First-principles data

crystal	space group	method	density [g/cm³]	energy above competing phases [meV/atom]	cohesive energy [eV/atom]
Lu$_{2}$Te$_{4}$O$_{11}$	C2/c, monoclinic	r2SCAN+rVV10	7.34	-14	5.01